Simulation summary

We ran MACE-MPA-0 (machine-learned potential) on Ta8NiSi3 (P422) and found that its mean atomic volume is 16 Å³ per atom. We ran r2SCAN+rVV10 on tetragonal Fe₄Al₃ (I4/mmm) and found that its ΔEf is -0.2 eV/atom. We ran DFT-r2SCAN on orthorhombic Ba₂AlNi₃Ge₄ (C222) and found that its ΔEf is -0.5 eV/atom. We ran DFT-PBEsol on rhombohedral LaNiSi₂ (R3m) and found that its basal-plane ρλ is 15.76 10⁻¹⁶ Ω m² and its c-axis resistivity–mean free path product is 22.77 10⁻¹⁶ Ω m². When orthorhombic Ta₂WTi₃ (Amm2) is calculated with rVV10 (remark: doubtful: it includes the strain energy of another functional's geometry), the ΔEf is 0.1 eV/atom. We ran MACE-MPA-0 (machine-learned potential) on monoclinic LaBiO₂Se (P2₁/m) (+3% uniaxial strain along [001]) and found that its E(ε) − E(0) is 5.350 meV atom⁻¹ and its uniaxial stress (+ tensile, − compressive) is 2.624 GPa. When orthorhombic Cd₂HgZnTe₄ (Pmm2) is calculated with DFT (LDA), the mean atomic volume is 32 Å³ per atom. When 3R-NbSe₂ (R3m) (-1.5% uniaxial strain along [11-20]) is calculated with r2SCAN+D3(BJ), the a is 3.458 angstrom, the c-axis length is 19.19 angstrom, the crystallographic density Dx is 6.351 g/cc, the average distance from each atom to its closest neighbor is 2.589 angstrom, the minimum distance from Se to its nearest neighbors is 2.588 angstrom and the maximum first-shell Se–neighbour separation r_max is 2.604 angstrom. As measured, unstrained NbSe2 (3R, R3m) has a = 3.45, c = 18.88 Å (phase reported at Nb excess x about 0.11). As measured, unstrained NbSe2 (hexagonal, P63/mmc) has a density of 6.3 g/cm³ (298 K). We ran PET-OMat-S (machine-learned potential) on hexagonal Pd₂Ge (P-62m) and found that its maximum zone-centre vibrational frequency of the computational cell is 223.2 1/cm. When V2In (I4/mmm) is calculated with HSEsol, the density of electronic states g(E) within roughly 0.2 eV on either side of the Fermi level is 0.438 states/eV per atom and the mean Fermi velocity ⟨vF⟩ is 5.504 10⁵ m/s. We ran r2SCAN+D3(BJ) on trigonal MgTe (P-3m1) and found that its crystallographic density Dx is 3.850 g/cc, its average distance from each atom to its closest neighbor is 2.777 angstrom, its a is 4.641 angstrom, its c-axis length is 7.026 angstrom and its mean distance between the magnesium site and the 7 closest atoms is 3.077 angstrom. In the lab, MgTe (wurtzite, P63mc) shows a density of 3.85 g/cm³. When orthorhombic Ga₃N₂As (Imm2) is calculated with PET-OMat-S (machine-learned potential), the maximum zone-centre vibrational frequency of the computational cell is 564.6 1/cm. When monoclinic InAl₂PAs₂ (Cm) is calculated with DFT-PBEsol (remark: without LO-TO splitting), the ω_max(Γ) is 412 1/cm. When ZnTiF6 (Fm-3m) is calculated with MS2 (remark: doubtful: it includes the strain energy of another functional's geometry), the ΔEf is -2.9 eV/atom. When trigonal InAl₅As₃P₃ (P3m1) (-2% biaxial strain in the (0001) plane) is calculated with r2SCAN+D3(BJ), the E(ε) − E(0) is 10.39 meV atom⁻¹ and the average in-plane normal stress (+ tensile, − compressive) is -3.791 GPa. We ran DFT-PBEsol on orthorhombic GeSi₉ (Imm2) (remark: doubtful) and found that its conduction-band effective mass is 0.27 m_0.